crystal & space group & theory & remark & undoped c-axis Seebeck coefficient at 300 K [uV/K] & undoped c-axis Seebeck coefficient at 600 K [uV/K] & undoped c-axis Seebeck coefficient at 900 K [uV/K] \\
\hline
TiS$_{3}$ (titanium trisulfide) & Cmcm, orthorhombic & r2SCAN+SOC & The undoped crystal's own electrons and holes change the coefficient by 10 μV/K or more up to 10¹⁹ per cm³ at 600 K and up to 10¹⁹ at 900 K, and the second set's often at heavier doping and lower temperature too. Those values hang on the gap, and on giving electrons and holes the same relaxation time. r2SCAN usually makes a gap too narrow. HSE06 gives these bands a gap of 1.00 eV & -238 & -146 & -85 \\